Calculated properties

OsAl (Pm-3m), Be migration by the vacancy mechanism, on Al's site, paired with a vacancy of Al | RPBE on r2SCAN geometries (remark: not checked against measurements; an upper bound; activation energies built on it missed their lab check) | activation energy for migration in three dimensions: 3.36 eV | peak energy of the highest impurity–vacancy exchange step, measured from the most strongly bound impurity–vacancy pair: 2.86 eV
hexagonal TaSi2 (#180), vacancy-assisted K migration, occupying the Si lattice site, associated with a missing Si atom | optB86b-vdW on r2SCAN geometries (remark: not checked against measurements; activation energies built on it missed their lab check) | E_m along [001]: 2.47 eV | upper bound on the migration barrier for three-dimensional diffusion: 2.51 eV | peak energy of the highest impurity–vacancy exchange step, measured from the most strongly bound impurity–vacancy pair: 2.24 eV